When NaAg3C2O6 (space group P-3m1, trigonal) is calculated with PBE (remark: doubtful), the harmonic mean of the directional hole effective masses is 1.672 m₀.
When ZrTaVSi6 (space group P2, monoclinic) is calculated with LDA+SOC, the calculated Eg is 0.00 eV.
When a (110)-cut slab of indium antimonide (InSb) (t ≈ 9 Å, outermost Sb atoms replaced with As) is calculated with PBEsol, the calculated Eg is 0.56 eV.
We ran PBE on the (111) surface of fluorite-type CoSi2 (space group Fm-3m) (15.3 Å film) and found that its density of states within about 0.2 eV of the Fermi energy is 0.470 states/eV per atom.